Q: What does HSE06 give for BeZnTe2 [Pm] (Pm ordering, 58% unlike pairs) (remark: doubtful: it includes the strain energy of another functional's geometry)?
A: The configurational energy (Pna21 ordering taken as zero) is 11.17 meV atom⁻¹.